First-principles data

ordered Cd1.5Zn3.5Cl8 (Pm, no. 6)
functional: r2SCAN+rVV10
formation energy per atom: -1.3 eV atom⁻¹

YAgS4 (P4/nbm, no. 125)
functional: rev-vdW-DF2
formation energy per atom: -0.9 eV atom⁻¹

Mg2AlGe2P5 (I-4, no. 82)
functional: r2SCAN
formation energy per atom: -0.5 eV atom⁻¹

Ti6Si8SbSe (Imm2, no. 44)
functional: r2SCAN
formation energy per atom: -0.6 eV atom⁻¹

K2PdS (P6_3/mmc, no. 194)
functional: r2SCAN
formation energy per atom: -0.8 eV atom⁻¹

CuNi12O6(OH)10F4 (C2/m)
functional: r2SCAN+U
formation energy per atom: -1.3 eV atom⁻¹

Nb4SbO8(PO4)3 (P-4)
functional: rev-vdW-DF2
formation energy per atom: -2.4 eV atom⁻¹

ZrTiWN4 (P2/m)
functional: r2SCAN
formation energy per atom: -1.2 eV atom⁻¹

Mg2Pd4InSn (R-3m)
functional: r2SCAN
formation energy per atom: -0.7 eV atom⁻¹

ordered V2W0.5Mo1.5O11 (Cc, no. 9)
functional: r2SCAN+U
formation energy per atom: -2.1 eV atom⁻¹

CaPaSb2 (R-3m, no. 166)
functional: r2SCAN
formation energy per atom: -1.0 eV atom⁻¹

Sn7Ge15IrO44(PO4) (P1, no. 1)
functional: r2SCANh
formation energy per atom: -1.7 eV atom⁻¹